* IrIn5 (I4/mcm), neutral B interstitial, 24-atom cell, Ir-rich: DFT (LDA) (remark: doubtful: it includes the strain energy of another functional's geometry) defect formation enthalpy ΔHf 1.74 eV